PtAs$_2$, (001)-oriented film, about 11 Å thick, with Bi for the outermost As by PBEsol → mean density of states in a window of roughly ±0.2 eV centred on E$_F$ 0.485 states/eV per atom
rock-salt TiN [Fm-3m], (110) surface, 5.9 Å film by r2SCAN → mean density of states in a window of roughly ±0.2 eV centred on E$_F$ 0.447 states/eV per atom
ordered Sc$_{0.6}$Al$_{0.4}$N (0 1 0) [Immm], 8.8 Å film by WC (remark: doubtful: it includes the strain energy of another functional's geometry) → surface energy γ 1.31 J/m^2
NbW$_2$SiGe$_5$ (0 1 0) [Cm], 9.3 Å film by PBEsol → surface energy γ 2.04 J/m^2